Computed values

Formula & Case & Method & Remark & Result \\
\hline
α-cristobalite SiO$_{2}$(101) with a single-silanol density of 4.9 nm⁻² & reaction O-Si(NCO)3* + H2O → O-Si(NCO)2(OH)* + HNCO (co-reactant's ligand exchange; following O-H* + Si(NCO)4 → O-Si(NCO)3* + HNCO; the grafted Si is bonded to one O of the surface), calculated in a cell of 1.63 square nanometers & rev-vdW-DF2//r²SCAN+rVV10 & not checked against measurements & ΔE$_{ads}$ of the pre-reaction complex (negative when bound) -0.71 eV; E$_{rxn}$ (non-interacting reactants to non-interacting products) -0.28 eV; reaction energy from separated reactants to separated products at the most favorable site found -0.40 eV; energy change on going from infinitely separated reactants to surface-bound products, before any desorb -0.73 eV; E$_{des}$ of the gas-phase product 0.44 eV \\
In$_{0.5}$Ga$_{0.5}$As(110) surface carrying 5.5 adsorbed chlorine atoms per nm², with no adsorbates beforehand & reaction HCl(g) → Cl(surface) + 1/2 H2(g), simulation cell with a 1.46 nm² cross-section parallel to the surface & RPBE//r²SCAN+rVV10 & r2SCAN+rVV10 missed its lab check on metals; a rebuilt layer, which a real surface needn't reach; the alloy is an ordered stand-in & mean reaction energy between zero coverage and this coverage -0.61 eV \\
breaking of the Si-Ge bond in a cluster model of SiGe, SiH$_{2}$(GeH$_{3}$)-GeH$_{3}$, on reaction with HF$_{2}$⁻ in the aqueous phase & 1 M etchant, 2 more waters treated explicitly, associative channel & LC-ωPBE-D3(BJ)/SMD//B3LYP-D4 & this method missed its lab check; the change with temperature is unreliable; ωB97M-V's barriers for Ge and SiGe are far above those from measured etch rates & log10(k$_{Eyring}$/s⁻¹) per bond at 80 °C with 1 mol/L etchant -3.4 \\
surface reaction HCOOH* → COOH* + H* over Ir(111) in the presence of 3.1 adsorbed acac groups per nm² & 1.61 nm² cell, acac: acetylacetonate & harmonic transition-state theory on RPBE//rev-vdW-DF2 & the layer rearranges into a lower form than its reference; the layer has a lower arrangement that the search missed; counts from the reactant's rearranged layer; the top may be too high, as its layer is in a higher form than the reactant's; the search may have missed a lower arrangement of the layer & decadic logarithm of the forward rate coefficient in s⁻¹ at 200 °C -10.4; decadic logarithm of the forward rate coefficient in s⁻¹ at 300 °C -6.6; decadic logarithm of the forward rate coefficient in s⁻¹ at 400 °C -4.0 \\